Calculations on NbW2AlN4(11-20) (space group P3m1, trigonal) (4.5 Å thick) with r2SCAN+SOC yield an electron affinity of 3.34 eV. With optPBE-vdW, we obtain for ordered Mg0.4Cd0.6Se0.4Te0.6(100) (space group I-4m2, tetragonal) (4.5 Å thick) an electron affinity of 4.01 eV. With HISS+SOC, we obtain for a thin film exposing the (10-10) face of BaO (thickness ≈ 8 Å, Sr substituted for the outermost Ba) an electron affinity of 1.12 eV. Calculations on HfGeO4(010) (space group Cmmm, orthorhombic) (9.9 Å thick) with PBEsol yield an electron affinity of 6.14 eV. Calculations on YGaSe2(11-20) (space group R-3m, rhombohedral) (4.0 Å thick) with PBEsol yield an electron affinity of 3.16 eV. Calculations on anti-PbCl2-type Cs2S(001) (15.4 Å thick) with HSE03 yield an electron affinity of 0.96 eV. With vdW-DF-cx, we obtain for ordered Cd0.8Hg0.2S0.8Te0.2(100) (space group Imm2, orthorhombic) (4.2 Å thick) an electron affinity of 3.64 eV. With sX-LDA, we obtain for the (100) surface of CsCdInP2 (space group C2/m) (20.5 Å film) an electron affinity of 3.04 eV.